We ran DFT-r2SCAN on the 3C polytype of SiC (F-43m) with nitrogen substituting for 3.12% of the silicon at a dopant density of 1.5×10²¹ cm⁻³ (neutral impurities periodically arranged on sites of 3m symmetry, undoped crystal's r2SCAN cell dimensions, no spin-orbit interaction) (remark: not checked against measurements; the valence band edge is ill-defined) and found that its theoretical mean energy of the minority-spin in-gap impurity band above the valence band maximum is 0.37 eV, its theoretical bottom of the dopant-induced minority-spin band in the bandgap, referenced to the top of the valence band is 0.07 eV, its theoretical in-gap impurity band (IB) upper edge for minority spin (VBM = 0) is 0.58 eV, its in-gap impurity band (IB) occupancy for minority spin is 100 %, its weight of the minority-spin in-gap impurity states on the N site is 22 % and its fraction of the minority-spin in-gap impurity band localized on the nearest neighbors of N is 25 %.
We ran LAK on r²SCAN geometries on the P63mc phase of GaN incorporating 2.7×10²¹ Cd atoms per cm³ in place of 6.25% of its Ga atoms (without spin-orbit coupling, periodic arrangement of neutral dopant atoms, undoped bulk r2SCAN cell dimensions) (remark: not checked against measurements; its carriers are neither clearly free nor bound; the valence band edge is ill-defined) and found that its theoretical mean energy of the minority-spin in-gap impurity band above the valence band maximum is 0.37 eV, its theoretical bottom of the dopant-induced minority-spin band in the bandgap, referenced to the top of the valence band is -0.01 eV, its theoretical in-gap impurity band (IB) upper edge for minority spin (VBM = 0) is 0.64 eV, its in-gap impurity band (IB) occupancy for minority spin is 18 %, its weight of the minority-spin in-gap impurity states on the Cd site is 16 % and its fraction of the minority-spin in-gap impurity band localized on the nearest neighbors of Cd is 64 %.
When SnO2 (P42/mnm) with Bi on 2.08% of the Sn sites (5.7×10²⁰ cm⁻³) (periodic array of neutral dopants, at the undoped r2SCAN lattice, no spin-orbit coupling) is calculated with TASK on r²SCAN geometries (remark: not checked against measurements), the theoretical mean energy of the minority-spin in-gap impurity band above the valence band maximum is 2.16 eV, the theoretical bottom of the dopant-induced minority-spin band in the bandgap, referenced to the top of the valence band is 1.97 eV, the theoretical in-gap impurity band (IB) upper edge for minority spin (VBM = 0) is 2.20 eV, the in-gap impurity band (IB) occupancy for minority spin is 0.0 %, the weight of the minority-spin in-gap impurity states on the Bi site is 31 % and the fraction of the minority-spin in-gap impurity band localized on the nearest neighbors of Bi is 46 %.
When heavily indium-doped 3C-SiC (F-43m) with 0.926% carbon-site substitution (4.5×10²⁰ cm⁻³) (without spin-orbit coupling, periodic arrangement of neutral dopant atoms, undoped bulk r2SCAN cell dimensions) is calculated with LAK on r²SCAN geometries (remark: not checked against measurements), the theoretical mean energy of the minority-spin in-gap impurity band above the valence band maximum is 1.65 eV, the theoretical bottom of the dopant-induced minority-spin band in the bandgap, referenced to the top of the valence band is 1.59 eV, the theoretical in-gap impurity band (IB) upper edge for minority spin (VBM = 0) is 1.71 eV, the in-gap impurity band (IB) occupancy for minority spin is 67 %, the weight of the minority-spin in-gap impurity states on the In site is 31 % and the fraction of the minority-spin in-gap impurity band localized on the nearest neighbors of In is 27 %.